Relaxed structures from a DFT study of interstitial O near the interface of Al2O3 on 4H-SiC(0001)

They can include metastable forms and reference structures, such as a clean host or a free molecule. Learned potentials proposed many of the starting structures, and made any amorphous part.

A periodic cell (Al50C75H4O82Si75, charge +1, net moment 1 μB), relaxed in HSE06:
286
Lattice="11.0974 0 0 -0.4268 11.0892 0 0.2194 0.2714 24.2736" pbc="T T T"
C 8.164 0.808 0.119
C 0.052 0.038 0.249
C 10.309 3.087 0.224
C 7.301 3.759 0.214
C 4.265 4.461 0.225
C 6.495 6.677 0.238
C 0.448 8.203 0.189
C 8.719 8.915 0.244
C 5.593 9.643 0.185
C 2.588 10.502 0.242
C 5.166 1.532 0.329
C 3.437 7.535 0.292
C 2.189 2.331 0.358
C 1.286 5.241 0.379
C 9.46 5.984 0.429
Si 6.467 0.28 0.82
Si 8.588 2.541 0.803
Si 4.736 6.211 0.795
Si 6.868 8.423 0.827
Si 0.436 1.865 0.886
Si 5.596 3.283 0.859
Si 7.73 5.458 0.915
Si 1.714 7.016 0.872
Si 3.919 9.228 0.904
Si 0.898 9.878 0.883
Si 8.951 10.726 0.901
Si 3.478 1.083 0.979
Si 2.617 4.056 1.027
Si 9.943 7.694 1
Si 10.705 4.75 1.067
C 6.464 0.306 2.731
C 8.591 2.527 2.727
C 4.735 6.236 2.719
C 6.906 8.448 2.726
C 3.466 1.065 2.823
C 0.477 1.793 2.767
C 5.598 3.278 2.758
C 7.73 5.476 2.794
C 1.75 6.971 2.776
C 9.885 7.709 2.845
C 3.889 9.219 2.777
C 0.914 9.927 2.767
C 9.013 10.672 2.762
C 2.607 4.024 2.861
C 10.713 4.742 2.89
Si 1.756 0.558 3.417
Si 9.858 1.314 3.406
Si 6.884 2.037 3.375
Si 3.909 2.792 3.442
Si 8.991 4.24 3.441
Si 6.015 5.003 3.398
Si 3.045 5.763 3.423
Si 8.161 7.206 3.414
Si 5.178 7.956 3.369
Si 2.189 8.694 3.414
Si 10.302 9.441 3.419
Si 7.3 10.17 3.395
Si 4.337 10.92 3.419
Si 0.903 3.511 3.466
Si 0.064 6.48 3.469
C 1.758 0.557 5.3
C 9.868 1.304 5.294
C 6.881 2.033 5.277
C 3.902 2.78 5.318
C 0.91 3.506 5.334
C 9.005 4.246 5.319
C 6.02 5 5.289
C 3.045 5.744 5.309
C 0.06 6.472 5.336
C 8.159 7.213 5.299
C 5.176 7.953 5.271
C 2.19 8.689 5.301
C 10.3 9.442 5.3
C 7.309 10.166 5.283
C 4.326 10.911 5.3
Si 6.458 0.309 5.918
Si 3.469 1.051 5.927
Si 0.48 1.782 5.938
Si 8.578 2.525 5.931
Si 5.613 3.273 5.923
Si 2.621 4.013 5.939
Si 10.72 4.742 5.946
Si 7.728 5.488 5.926
Si 4.752 6.233 5.927
Si 1.767 6.966 5.947
Si 9.868 7.711 5.927
Si 6.878 8.443 5.921
Si 3.9 9.184 5.924
Si 0.912 9.92 5.929
Si 9.013 10.666 5.92
C 6.451 0.3 7.799
C 3.469 1.048 7.804
C 0.486 1.778 7.815
C 8.576 2.521 7.813
C 5.617 3.273 7.805
C 2.621 4.006 7.82
C 10.723 4.737 7.82
C 7.74 5.49 7.802
C 4.754 6.229 7.811
C 1.767 6.953 7.824
C 9.87 7.71 7.798
C 6.875 8.441 7.803
C 3.896 9.18 7.814
C 0.916 9.909 7.807
C 9.012 10.663 7.798
Si 8.146 0.792 8.437
Si 5.181 1.544 8.422
Si 2.198 2.279 8.444
Si 10.289 3.004 8.432
Si 4.333 4.5 8.438
Si 9.445 5.987 8.437
Si 0.482 8.182 8.441
Si 8.582 8.935 8.431
Si 2.617 10.417 8.447
Si 10.729 11.135 8.429
Si 7.317 3.781 8.454
Si 1.334 5.226 8.457
Si 6.465 6.713 8.453
Si 3.472 7.455 8.452
Si 5.602 9.667 8.46
C 8.125 0.78 10.33
C 5.181 1.553 10.291
C 2.204 2.282 10.349
C 10.277 2.985 10.307
C 4.335 4.49 10.33
C 9.463 5.997 10.303
C 6.472 6.705 10.333
C 3.463 7.446 10.344
C 0.493 8.165 10.326
C 8.58 8.937 10.302
C 2.616 10.426 10.348
C 10.735 11.118 10.306
C 7.328 3.797 10.366
C 1.331 5.204 10.36
C 5.593 9.658 10.368
Si 0.48 1.762 10.892
Si 8.563 2.502 10.888
Si 5.627 3.267 10.916
Si 2.632 4.004 10.938
Si 10.69 4.722 10.939
Si 4.77 6.223 10.939
Si 9.868 7.718 10.93
Si 0.913 9.883 10.936
Si 9.007 10.652 10.894
Si 6.41 0.3 10.974
Si 3.493 1.067 10.95
Si 7.791 5.541 11.022
Si 1.758 6.921 10.951
Si 6.886 8.421 10.992
Si 3.882 9.168 10.951
H 0.506 1.712 12.367
H 4.741 6.196 12.429
O 8.445 2.435 12.549
O 10.563 4.639 12.52
O 9.094 10.717 12.527
O 6.189 0.376 12.61
O 3.63 1.156 12.627
O 5.617 3.18 12.589
O 2.792 4.011 12.618
O 1.841 6.872 12.608
O 9.775 7.874 12.576
O 6.937 8.281 12.588
O 3.756 9.26 12.604
O 0.896 9.686 12.581
O 8 5.7 12.651
Al 4.034 2.892 13.542
Al 8.141 7.394 13.52
Al 4.253 10.842 13.481
Al 9.353 4.049 13.649
Al 2.05 8.469 13.638
Al 10.207 9.401 13.642
Al 9.579 1.002 13.748
Al 6.908 2.309 13.718
Al 2.556 5.388 13.92
O 10.329 2.577 14.133
O 10.485 11.076 14.412
O 7.97 0.994 14.589
O 5.12 1.904 14.627
O 7.726 3.729 14.568
O 8.772 8.83 14.577
O 2.741 10.136 14.594
O 3.922 4.349 14.733
O 2.893 7.046 14.696
O 0.518 8.735 14.729
Al 1.106 11.008 14.847
O 2.006 1.636 14.919
O 1.26 4.516 14.943
Al 0.693 2.769 15.066
O 9.751 5.172 15.056
O 5.166 10.436 15.126
O 7.637 6.784 15.225
Al 7.933 5.091 15.694
Al 6.686 11.163 15.765
Al 0.136 5.464 15.945
Al 3.842 9.591 16.054
Al 8.203 8.311 16.152
Al 4.738 1.363 16.253
Al 4.409 4.356 16.423
Al 2.855 7.129 16.449
Al 0.423 8.597 16.538
O 10.92 2.354 16.649
O 0.99 6.857 16.599
O 0.617 10.595 16.594
O 6.191 4.349 16.753
O 4.537 7.95 16.781
O 2.331 8.847 16.822
O 7.412 9.915 16.774
O 6.407 1.368 16.881
O 3.521 11.09 17.048
O 9.754 8.404 17.133
O 4.037 2.737 17.174
O 8.803 4.993 17.316
O 3.231 5.508 17.253
Al 0.25 0.864 17.485
O 0.283 4.702 17.602
Al 6.803 2.941 17.713
Al 9.99 3.545 17.747
O 7.298 7.454 17.73
Al 1.967 10.406 17.864
O 8.467 2.587 18.172
Al 5.582 7.696 18.178
O 1.808 1.041 18.348
Al 1.812 5.201 18.373
Al 8.619 6.407 18.357
Al 7.234 9.898 18.531
O 9.721 11.215 18.537
Al 3.148 2.14 18.586
O 0.646 9.054 18.653
O 5.584 9.366 18.882
Al 9.999 8.884 18.952
O 2.273 3.583 19.178
O 10.585 2.686 19.27
O 2.855 9.933 19.293
O 7.669 0.389 19.405
Al 9.252 1.434 19.364
O 6.079 3.493 19.375
O 9.899 7.086 19.37
O 5.334 6.435 19.519
O 6.331 0.786 19.612
O 8.326 9.118 19.597
O 1.709 6.449 19.659
Al 4.443 10.588 19.669
O 4.155 1.315 19.822
O 8.106 5.509 19.79
Al 1.869 8.441 19.833
Al 6.453 5.12 19.967
Al 0.949 2.891 20.147
Al 5.687 2.218 20.575
O 3.36 8.083 20.698
Al 9.456 6.259 20.924
O 10.226 9.653 21.028
O 1.446 1.418 21.089
Al 4.454 6.886 21.082
O 9.618 1.129 21.185
O 0.669 4.238 21.212
Al 1.525 5.855 21.408
Al 8.529 9.166 21.401
Al 11.163 0.243 21.46
O 1.399 9.183 21.502
O 4.525 10.299 21.452
O 3.41 5.508 21.639
O -0.045 6.876 21.728
O 8.336 7.388 21.739
O 7.206 2.347 21.755
O 4.444 2.729 21.761
O 6.453 5.161 21.802
O 5.767 7.866 21.856
O 7.283 10.345 21.943
Al 3.034 1.497 22.028
O 9.255 4.704 22.029
Al 3.057 9.359 22.042
Al 8.248 0.943 22.36
Al 7.66 3.956 22.515
Al 0.033 8.559 22.488
Al 5.761 9.584 22.488
Al 6.919 6.784 22.583
Al 3.873 4.152 22.709
Al 10.852 4.258 22.756
O 2.745 11.025 23.022
O 2.568 2.82 23.186
O 1.239 5.285 23.24
O 3.573 8.107 23.166
O 9.33 9.145 23.175
O -0.176 11.297 23.165
H 5.365 1.802 23.511
H 9.731 6.312 23.616

A periodic cell (Al50C75H4O82Si75, charge -1, net moment 1 μB), relaxed in HSE06:
286
Lattice="11.0974 0 0 -0.4268 11.0892 0 0.2194 0.2714 24.2736" pbc="T T T"
C 8.151 0.779 0.127
C 0.023 0.048 0.161
C 10.3 3.063 0.206
C 7.291 3.733 0.224
C 4.264 4.421 0.188
C 6.462 6.639 0.243
C 0.405 8.181 0.196
C 5.563 9.61 0.197
C 5.154 1.5 0.323
C 3.407 7.5 0.266
C 8.628 8.878 0.294
C 2.565 10.46 0.26
C 2.199 2.318 0.357
C 1.273 5.206 0.359
C 9.436 5.957 0.43
Si 6.464 0.248 0.809
Si 0.435 1.799 0.814
Si 8.585 2.502 0.786
Si 5.587 3.253 0.85
Si 4.716 6.175 0.77
Si 1.676 6.994 0.847
Si 6.861 8.382 0.824
Si 0.841 9.88 0.837
Si 8.983 10.657 0.831
Si 7.71 5.432 0.912
Si 3.895 9.194 0.898
Si 3.467 1.052 0.978
Si 2.616 4.032 0.999
Si 10.684 4.717 1.04
Si 9.886 7.68 0.993
C 6.45 0.282 2.729
C 0.47 1.771 2.735
C 8.582 2.505 2.721
C 4.714 6.21 2.71
C 6.877 8.42 2.735
C 0.888 9.911 2.746
C 9.005 10.65 2.741
C 3.454 1.04 2.824
C 5.585 3.254 2.755
C 2.599 4.005 2.845
C 7.714 5.455 2.796
C 1.73 6.948 2.762
C 9.865 7.685 2.849
C 3.867 9.19 2.775
C 10.701 4.72 2.875
Si 1.734 0.538 3.397
Si 9.853 1.283 3.375
Si 6.876 2.013 3.362
Si 3.895 2.771 3.43
Si 0.89 3.483 3.437
Si 8.98 4.217 3.427
Si 5.998 4.982 3.388
Si 3.025 5.742 3.409
Si 8.142 7.189 3.409
Si 5.16 7.933 3.364
Si 2.162 8.677 3.392
Si 10.281 9.425 3.404
Si 7.3 10.148 3.373
Si 4.325 10.895 3.409
Si 0.044 6.458 3.453
C 1.745 0.543 5.292
C 9.859 1.29 5.281
C 6.87 2.019 5.271
C 3.889 2.765 5.313
C 0.897 3.491 5.319
C 8.994 4.233 5.313
C 6.005 4.987 5.286
C 3.029 5.73 5.303
C 0.046 6.458 5.33
C 8.144 7.2 5.299
C 5.159 7.938 5.272
C 2.171 8.676 5.292
C 10.286 9.428 5.296
C 7.298 10.153 5.274
C 4.313 10.895 5.297
Si 6.448 0.295 5.909
Si 3.455 1.037 5.918
Si 0.468 1.769 5.926
Si 8.569 2.51 5.918
Si 5.601 3.26 5.914
Si 2.606 4 5.928
Si 10.709 4.728 5.935
Si 7.716 5.476 5.919
Si 4.736 6.22 5.921
Si 1.751 6.954 5.937
Si 9.855 7.7 5.919
Si 6.865 8.433 5.913
Si 3.881 9.169 5.917
Si 0.896 9.908 5.922
Si 9.001 10.655 5.91
C 6.439 0.294 7.795
C 3.457 1.042 7.802
C 0.476 1.772 7.811
C 8.566 2.515 7.806
C 5.606 3.268 7.801
C 2.609 4 7.814
C 10.714 4.732 7.817
C 7.729 5.486 7.798
C 4.741 6.223 7.81
C 1.754 6.948 7.82
C 9.859 7.706 7.796
C 6.865 8.437 7.799
C 3.88 9.174 7.813
C 0.904 9.903 7.807
C 9.001 10.659 7.797
Si 8.134 0.788 8.437
Si 5.17 1.539 8.419
Si 2.187 2.276 8.443
Si 10.278 2.998 8.427
Si 7.31 3.777 8.448
Si 4.322 4.495 8.434
Si 9.435 5.986 8.435
Si 6.454 6.711 8.448
Si 0.469 8.176 8.444
Si 8.572 8.932 8.433
Si 10.718 11.13 8.43
Si 1.326 5.224 8.455
Si 3.457 7.45 8.453
Si 5.589 9.66 8.453
Si 2.603 10.414 8.451
C 8.112 0.786 10.334
C 5.173 1.557 10.29
C 10.268 2.986 10.302
C 4.327 4.492 10.327
C 9.456 6.006 10.304
C 6.462 6.711 10.328
C 3.45 7.447 10.349
C 0.481 8.164 10.333
C 8.57 8.943 10.309
C 10.726 11.118 10.31
C 2.195 2.287 10.354
C 7.325 3.805 10.359
C 1.327 5.209 10.36
C 5.579 9.655 10.355
C 2.604 10.432 10.359
Si 0.47 1.764 10.895
Si 8.554 2.511 10.895
Si 5.628 3.273 10.907
Si 2.626 4.01 10.949
Si 10.685 4.726 10.926
Si 4.762 6.225 10.936
Si 8.996 10.662 10.907
Si 6.394 0.294 10.975
Si 3.487 1.078 10.964
Si 7.784 5.555 11.026
Si 1.747 6.925 10.974
Si 9.856 7.728 10.954
Si 6.873 8.428 10.991
Si 3.871 9.171 10.955
Si 0.9 9.878 10.951
H 0.491 1.722 12.369
H 4.74 6.199 12.424
O 10.578 4.653 12.505
O 9.085 10.751 12.536
O 6.153 0.329 12.595
O 3.64 1.191 12.64
O 8.449 2.467 12.555
O 5.637 3.216 12.577
O 2.794 4.035 12.628
O 7.987 5.745 12.644
O 1.827 6.883 12.635
O 9.758 7.906 12.603
O 6.92 8.307 12.588
O 3.744 9.265 12.605
O 0.874 9.66 12.589
Al 4.063 2.954 13.548
Al 4.222 10.841 13.473
Al 8.124 7.445 13.552
Al 9.405 4.085 13.673
Al 2.018 8.512 13.693
Al 10.195 9.438 13.698
Al 9.584 1.041 13.763
Al 6.932 2.404 13.765
Al 2.541 5.425 13.957
O 10.353 2.607 14.151
O 10.476 11.113 14.424
O 7.964 1.044 14.58
O 5.185 2.026 14.638
O 7.777 3.798 14.585
O 8.738 8.897 14.614
O 2.722 10.159 14.598
O 3.951 4.428 14.722
O 2.887 7.099 14.724
O 0.505 8.836 14.821
O 2.008 1.635 14.963
O 1.274 4.526 14.991
O 9.803 5.246 15.011
Al 1.053 11.018 14.992
Al 0.698 2.762 15.144
O 5.131 10.547 15.133
O 7.64 6.839 15.227
Al 7.999 5.174 15.712
Al 6.701 11.197 15.764
Al 0.144 5.488 16.004
Al 3.83 9.66 16.079
Al 4.789 1.403 16.234
Al 8.177 8.398 16.232
Al 4.477 4.444 16.407
Al 2.857 7.206 16.485
O 1.001 6.892 16.603
O 10.903 2.376 16.688
O 6.263 4.439 16.749
Al 0.392 8.62 16.683
O 0.511 10.683 16.745
O 4.547 8.065 16.846
O 2.325 8.934 16.834
O 7.32 9.966 16.827
O 6.459 1.423 16.892
O 3.492 11.169 17.021
O 4.138 2.82 17.134
O 9.716 8.459 17.202
O 8.989 5.151 17.267
O 3.283 5.571 17.258
Al 6.796 3.014 17.727
O 0.389 4.702 17.665
O 7.313 7.455 17.717
Al 11.216 0.961 17.801
Al 10.051 3.601 17.772
Al 1.938 10.539 17.869
O 9.382 0.448 18.189
Al 5.68 7.878 18.219
O 1.904 1.214 18.33
O 8.459 2.893 18.267
Al 1.926 5.181 18.423
Al 8.661 6.5 18.358
Al 3.336 2.173 18.571
O 0.663 8.832 18.616
Al 7.307 10.451 18.632
O 5.653 9.577 18.889
Al 10.027 8.992 19.12
O 10.67 2.531 19.203
O 2.432 3.599 19.222
O 2.71 10.031 19.347
O 10.608 10.943 19.303
O 6.073 3.505 19.376
O 4.588 1.211 19.489
Al 8.989 1.644 19.484
O 5.392 6.506 19.52
O 9.839 7.181 19.454
O 7.261 0.918 19.627
O 8.281 9.37 19.626
O 8.133 5.484 19.734
O 1.763 6.414 19.715
Al 4.351 10.49 19.664
Al 1.869 8.381 19.824
Al 6.47 5.142 19.945
Al 1.065 2.803 20.084
Al 5.921 2.053 20.454
O 3.477 8.171 20.564
Al 9.422 6.237 20.929
O 1.562 1.374 21.052
Al 4.451 6.894 21.057
O 10.207 9.443 21.118
O 9.568 1.147 21.176
O 0.677 4.144 21.169
Al 10.702 11.256 21.248
Al 1.501 5.782 21.429
Al 8.476 9.122 21.441
O 4.516 10.351 21.448
O 1.41 8.985 21.508
O 4.444 2.559 21.626
O 3.442 5.484 21.625
O 8.244 7.333 21.679
O 7.208 2.352 21.815
O 6.436 5.146 21.791
O 11.01 6.759 21.764
O 5.733 7.881 21.887
O 9.235 4.651 22.006
Al 3.041 9.334 22.024
O 7.265 10.342 21.988
Al 3.011 1.439 22.108
Al 8.258 0.928 22.382
Al 7.642 3.953 22.53
Al -0.039 8.5 22.503
Al 5.743 9.6 22.5
Al 3.953 4.063 22.62
Al 6.872 6.77 22.59
Al 10.838 4.191 22.712
O 2.738 10.956 23.038
O -0.177 11.274 23.01
O 3.536 8.066 23.132
O 2.633 2.799 23.187
O 1.245 5.205 23.223
O 9.253 9.002 23.191
H 5.355 1.772 23.503
H 9.708 6.281 23.616

A periodic cell (Al50C75H4O81Si75), relaxed in r2SCAN:
285
Lattice="11.0974 0 0 -0.4268 11.0892 0 0.2194 0.2714 24.2736" pbc="T T T"
C 8.174 0.795 0.097
C 10.325 3.082 0.24
C 7.306 3.742 0.214
C 4.264 4.45 0.216
C 6.485 6.654 0.23
C 0.436 8.214 0.198
C 5.595 9.63 0.166
C 0.049 0.094 0.301
C 5.171 1.52 0.319
C 3.434 7.52 0.282
C 8.665 8.906 0.282
C 2.585 10.49 0.26
C 2.194 2.34 0.389
C 1.286 5.249 0.398
C 9.458 5.978 0.429
Si 6.484 0.267 0.794
Si 8.601 2.517 0.788
Si 5.599 3.271 0.848
Si 4.737 6.197 0.781
Si 6.887 8.399 0.802
Si 0.45 1.839 0.903
Si 7.729 5.446 0.904
Si 1.703 7.028 0.87
Si 3.925 9.218 0.886
Si 0.873 9.902 0.873
Si 8.992 10.68 0.853
Si 3.483 1.078 0.973
Si 2.621 4.057 1.03
Si 9.915 7.7 0.987
Si 10.701 4.745 1.067
C 6.469 0.297 2.719
C 8.596 2.518 2.724
C 4.735 6.229 2.716
C 6.901 8.437 2.72
C 3.469 1.061 2.821
C 0.485 1.803 2.791
C 5.599 3.27 2.754
C 7.731 5.469 2.79
C 1.75 6.973 2.778
C 9.883 7.704 2.843
C 3.89 9.21 2.767
C 0.915 9.927 2.769
C 9.018 10.668 2.754
C 2.611 4.026 2.866
C 10.714 4.742 2.894
Si 1.754 0.558 3.417
Si 9.863 1.3 3.397
Si 6.889 2.027 3.364
Si 3.91 2.788 3.438
Si 8.992 4.232 3.434
Si 6.016 4.996 3.391
Si 3.045 5.763 3.421
Si 8.159 7.203 3.406
Si 5.182 7.951 3.361
Si 2.188 8.696 3.407
Si 10.298 9.441 3.412
Si 7.313 10.161 3.376
Si 4.342 10.913 3.406
Si 0.904 3.51 3.471
Si 0.061 6.48 3.464
C 1.761 0.554 5.305
C 9.868 1.299 5.296
C 6.882 2.028 5.275
C 3.902 2.776 5.319
C 0.911 3.508 5.342
C 9.005 4.242 5.32
C 6.02 4.995 5.29
C 3.046 5.742 5.312
C 0.06 6.471 5.338
C 8.158 7.208 5.3
C 5.176 7.949 5.272
C 2.191 8.688 5.302
C 10.3 9.438 5.301
C 7.31 10.16 5.278
C 4.328 10.906 5.296
Si 6.46 0.302 5.912
Si 3.471 1.046 5.924
Si 0.48 1.78 5.936
Si 8.579 2.519 5.928
Si 5.614 3.268 5.92
Si 2.622 4.011 5.939
Si 10.72 4.74 5.946
Si 7.728 5.484 5.925
Si 4.752 6.23 5.926
Si 1.768 6.965 5.945
Si 9.867 7.709 5.926
Si 6.878 8.44 5.918
Si 3.901 9.179 5.921
Si 0.911 9.917 5.927
Si 9.013 10.662 5.916
C 6.451 0.297 7.8
C 3.47 1.045 7.807
C 0.485 1.776 7.817
C 8.576 2.518 7.817
C 5.616 3.27 7.808
C 2.622 4.004 7.824
C 10.722 4.735 7.825
C 7.738 5.487 7.808
C 4.754 6.226 7.817
C 1.768 6.951 7.827
C 9.869 7.706 7.802
C 6.875 8.438 7.809
C 3.897 9.177 7.818
C 0.915 9.906 7.81
C 9.012 10.659 7.801
Si 8.146 0.787 8.437
Si 5.182 1.54 8.425
Si 2.197 2.276 8.443
Si 10.289 3.001 8.436
Si 4.333 4.498 8.443
Si 9.444 5.984 8.441
Si 0.481 8.178 8.442
Si 8.582 8.932 8.435
Si 2.617 10.413 8.447
Si 10.728 11.133 8.431
Si 7.316 3.776 8.457
Si 1.335 5.224 8.458
Si 6.464 6.71 8.459
Si 3.473 7.452 8.457
Si 5.603 9.665 8.465
C 8.127 0.777 10.333
C 5.18 1.55 10.296
C 10.277 2.983 10.315
C 4.333 4.489 10.339
C 9.46 5.993 10.31
C 6.471 6.702 10.346
C 0.492 8.162 10.331
C 8.58 8.933 10.311
C 10.732 11.116 10.313
C 2.202 2.279 10.351
C 7.325 3.79 10.376
C 1.331 5.203 10.363
C 3.464 7.446 10.357
C 5.594 9.658 10.382
C 2.616 10.422 10.351
Si 3.488 1.062 10.949
Si 0.48 1.759 10.902
Si 8.564 2.496 10.893
Si 5.621 3.264 10.93
Si 2.628 4.001 10.944
Si 10.693 4.721 10.945
Si 9.869 7.713 10.937
Si 0.912 9.881 10.936
Si 9.005 10.648 10.904
Si 6.413 0.303 10.982
Si 7.791 5.534 11.03
Si 4.768 6.219 10.953
Si 1.757 6.918 10.958
Si 6.886 8.42 11.004
Si 3.882 9.169 10.965
H 0.509 1.712 12.377
H 4.735 6.191 12.445
O 10.574 4.646 12.528
O 9.087 10.712 12.54
O 6.2 0.399 12.624
O 3.618 1.151 12.625
O 8.447 2.419 12.555
O 5.599 3.176 12.603
O 2.774 4.01 12.625
O 1.841 6.87 12.62
O 9.777 7.867 12.585
O 6.94 8.279 12.603
O 3.756 9.27 12.622
O 0.896 9.684 12.58
O 8.006 5.684 12.665
Al 8.146 7.39 13.534
Al 4.255 10.867 13.507
Al 3.996 2.881 13.559
Al 2.055 8.49 13.644
Al 10.215 9.407 13.649
Al 6.898 2.282 13.71
Al 9.342 4.073 13.651
Al 9.58 1.018 13.755
Al 2.555 5.416 13.915
O 10.324 2.601 14.143
O 10.501 11.094 14.405
O 7.975 0.985 14.603
O 5.089 1.863 14.617
O 7.709 3.719 14.562
O 8.783 8.823 14.592
O 2.73 10.172 14.605
O 3.919 4.361 14.733
O 2.91 7.076 14.702
O 0.514 8.725 14.725
O 2.029 1.694 14.894
O 1.252 4.559 14.935
Al 1.111 11.07 14.873
O 9.728 5.218 15.038
Al 0.695 2.811 15.075
O 5.186 10.403 15.126
O 7.593 6.787 15.228
Al 7.878 5.083 15.688
Al 6.692 11.152 15.785
Al 0.118 5.508 15.933
Al 3.847 9.602 16.062
Al 8.195 8.292 16.161
Al 4.73 1.388 16.266
Al 4.399 4.382 16.425
Al 2.855 7.152 16.459
Al 0.43 8.619 16.524
O 0.999 6.883 16.598
O 0.577 10.616 16.613
O 10.945 2.397 16.65
O 6.188 4.362 16.744
O 4.532 7.961 16.81
O 2.325 8.878 16.82
O 7.423 9.894 16.787
O 6.401 1.377 16.871
O 3.514 11.109 17.034
O 9.766 8.372 17.118
O 4.021 2.764 17.16
O 8.777 4.976 17.281
O 3.227 5.53 17.255
Al 0.146 0.883 17.556
O 0.269 4.747 17.585
Al 6.793 2.941 17.725
Al 9.988 3.575 17.735
O 7.29 7.43 17.761
Al 1.954 10.453 17.86
O 8.462 2.619 18.153
Al 5.566 7.682 18.217
O 1.787 1.072 18.328
Al 1.798 5.23 18.375
Al 8.544 6.307 18.375
Al 3.135 2.166 18.579
Al 7.263 9.87 18.552
O 0.633 9.027 18.661
Al 10.039 8.644 18.926
O 5.611 9.351 18.908
O 2.27 3.617 19.164
O 7.77 0.379 19.344
Al 9.305 1.457 19.306
O 10.56 2.806 19.295
O 9.899 6.922 19.336
O 2.842 9.967 19.282
O 6.034 3.48 19.365
O 5.319 6.42 19.543
O 6.34 0.786 19.576
O 8.441 9.122 19.565
O 4.185 1.314 19.744
O 1.708 6.477 19.668
Al 4.454 10.594 19.656
O 8.065 5.422 19.805
Al 1.899 8.447 19.832
Al 6.402 5.086 19.998
Al 0.951 2.925 20.144
Al 5.672 2.19 20.566
O 3.435 8.125 20.633
Al 9.449 6.19 20.943
O 1.467 1.441 21.035
Al 4.448 6.899 21.125
O 10.274 9.689 21.061
O 9.63 1.166 21.159
O 0.678 4.257 21.22
Al 1.505 5.88 21.43
Al 8.586 9.162 21.424
O 4.547 10.32 21.441
Al 11.166 0.289 21.496
O 1.434 9.1 21.508
O 3.396 5.514 21.642
O 7.183 2.34 21.747
O 4.405 2.705 21.741
O 11.019 6.881 21.719
O 8.318 7.361 21.673
O 6.429 5.148 21.825
O 5.781 7.881 21.86
O 7.311 10.348 21.894
O 9.256 4.667 22.04
Al 3.081 9.363 22.033
Al 2.972 1.498 22.076
Al 8.262 0.95 22.336
Al 7.647 3.937 22.522
Al 0.02 8.577 22.502
Al 5.796 9.606 22.467
Al 6.925 6.785 22.579
Al 3.857 4.143 22.701
Al 10.866 4.22 22.771
O 2.763 11.014 23.006
O 3.555 8.054 23.125
O 9.342 9.116 23.148
O 0.376 0.379 23.152
O 2.534 2.845 23.187
O 1.228 5.301 23.242
H 5.362 1.788 23.501
H 9.739 6.303 23.615
